Calculations on SrPb2SnO (strontium lead tin oxide) (P4/mmm) with DFT-PBEsol yield a Hill shear modulus of 30.81 GPa, an E_VRH of 78.35 GPa, an elastic stiffness c11 of 104.5 GPa, an elastic stiffness c12 of 29.06 GPa, an elastic stiffness c13 of 30.70 GPa and an elastic stiffness c33 of 126.4 GPa.
Calculations on Bi3Cd2Ca2K4Sb (Fmm2) with HISS yield a Hill shear modulus of 12.68 GPa, an E_VRH of 31.65 GPa, a maximum zone-centre vibrational frequency of the computational cell of 204.2 cm-1, an excess enthalpy over a mechanical mixture of P-4m2 K2CaCdSb2 and P-4m2 K2CaCdBi2 of 0.867 meV/atom, a Poisson's ratio (Voigt–Reuss–Hill average) of 0.248 and a speed of sound (longitudinal, polycrystalline) of 2.864 km/s.
Calculations on Mn4HgS2Te3 (R3m) with MACE-MPA-0 (machine-learned potential) (remark: not the ground state) yield a Hill shear modulus of 15.11 GPa, an E_VRH of 39.86 GPa, an elastic stiffness c11 of 57.55 GPa, an elastic stiffness c12 of 27.26 GPa, an elastic stiffness c13 of 22.05 GPa and an elastic stiffness c33 of 72.78 GPa.
With PET-MAD-S 1.6 (machine-learned potential), we obtain for Al3Ga3P4Sb2 (Pmm2) a Hill shear modulus of 39.96 GPa, an E_VRH of 100.1 GPa, a Poisson's ratio (Voigt–Reuss–Hill average) of 0.252, a Vickers hardness (empirical model) of 6.034 GPa, a speed of sound (longitudinal, polycrystalline) of 5.519 km/s and a transverse sound velocity v_t of the polycrystalline aggregate of 3.177 km/s.
With PET-OMat-S (machine-learned potential), we obtain for the Ta-Ru-Ni-Co compound Ta2Ru2NiCo3 (C2/m) a Hill shear modulus of 110.9 GPa, an E_VRH of 286.8 GPa, a Poisson's ratio (Voigt–Reuss–Hill average) of 0.293, a speed of sound (longitudinal, polycrystalline) of 5.476 km/s, a transverse sound velocity v_t of the polycrystalline aggregate of 2.962 km/s and a Debye temperature Θ_D from the average sound velocity of 417.2 K.
Calculations on Zn2Ge (Fm-3m) with PET-MAD-S 1.6 (machine-learned potential) yield a Hill shear modulus of 24.50 GPa, an E_VRH of 65.75 GPa, an elastic stiffness c11 of 91.41 GPa, an elastic stiffness c12 of 58.00 GPa, an elastic stiffness c44 of 31.68 GPa and a Poisson's ratio (Voigt–Reuss–Hill average) of 0.342.
Calculations on HfNb3Ti2N6 (hafnium niobium titanium nitride) (P3m1) with PET-OMAD-S (machine-learned potential) yield a Hill shear modulus of 144.2 GPa, an E_VRH of 367.2 GPa, an elastic stiffness c11 of 475.8 GPa, an elastic stiffness c12 of 168.2 GPa, an elastic stiffness c13 of 161.5 GPa and an elastic stiffness c33 of 493.5 GPa.
With EAM (force field), we obtain for the Pt-Cu compound PtCu4 (I4/m) a Hill shear modulus of 55.79 GPa, an E_VRH of 149.4 GPa, an elastic stiffness c11 of 218.7 GPa, an elastic stiffness c12 of 115.5 GPa, an elastic stiffness c13 of 134.2 GPa and an elastic stiffness c33 of 185.6 GPa.
Calculations on Al3PAs2 (P3m1) with GFN1-xTB (tight binding) yield a Hill shear modulus of 31.06 GPa, an E_VRH of 80.92 GPa, an elastic stiffness c11 of 117.8 GPa, an elastic stiffness c12 of 47.94 GPa, an elastic stiffness c13 of 39.49 GPa and an elastic stiffness c33 of 126.0 GPa.
Calculations on CuYOTe (P4/nmm) with SevenNet-0 (machine-learned potential) yield a Hill shear modulus of 22.81 GPa, an E_VRH of 62.54 GPa, an elastic stiffness c11 of 139.2 GPa, an elastic stiffness c12 of 65.70 GPa, an elastic stiffness c13 of 56.14 GPa and an elastic stiffness c33 of 103.1 GPa.
Calculations on NbW2Si6 (C222) with PET-MAD-S 1.6 (machine-learned potential) yield a Hill shear modulus of 150.0 GPa, an E_VRH of 355.7 GPa, a Poisson's ratio (Voigt–Reuss–Hill average) of 0.186, a speed of sound (longitudinal, polycrystalline) of 6.754 km/s, a transverse sound velocity v_t of the polycrystalline aggregate of 4.195 km/s and a Debye temperature Θ_D from the average sound velocity of 576.5 K.
Calculations on LaPdSn2Si (lanthanum palladium tin silicide) (I4mm) with PET-MAD-S 1.6 (machine-learned potential) yield a Hill shear modulus of 26.92 GPa, an E_VRH of 72.43 GPa, an elastic stiffness c11 of 104.6 GPa, an elastic stiffness c12 of 63.47 GPa, an elastic stiffness c13 of 63.16 GPa and an elastic stiffness c33 of 112.7 GPa.
With DFT-PBEsol, we obtain for B5P3AsSb (R3m) a Hill shear modulus of 120.6 GPa, an E_VRH of 283.0 GPa, an elastic stiffness c11 of 308.3 GPa, an elastic stiffness c12 of 72.44 GPa, an elastic stiffness c13 of 45.42 GPa and an elastic stiffness c33 of 357.1 GPa.
Calculations on Al2B3P4Sb (R3m) with PET-OMAD-S (machine-learned potential) yield a Hill shear modulus of 61.65 GPa, an E_VRH of 155.0 GPa, an elastic stiffness c11 of 187.8 GPa, an elastic stiffness c12 of 61.20 GPa, an elastic stiffness c13 of 55.06 GPa and an elastic stiffness c33 of 245.1 GPa.
Calculations on the Ta-Ni-Pt compound Ta6NiPt3 (Amm2) with EAM (force field) yield a Hill shear modulus of 44.48 GPa, an E_VRH of 123.1 GPa, a maximum zone-centre vibrational frequency of the computational cell of 171.3 cm-1, an excess enthalpy over a mechanical mixture of I4/mmm Ta3Ni2 and I4/mmm Ta3Pt2 of -7.935 meV/atom, a Poisson's ratio (Voigt–Reuss–Hill average) of 0.383 and a speed of sound (longitudinal, polycrystalline) of 3.703 km/s.
Calculations on ZnPtH6 (zinc platinum hydride) (R-3) with DFT-PBEsol yield a Hill shear modulus of 21.78 GPa, an E_VRH of 53.67 GPa, an elastic stiffness c11 of 62.43 GPa, an elastic stiffness c12 of 9.21 GPa and an elastic stiffness c13 of 16.63 GPa.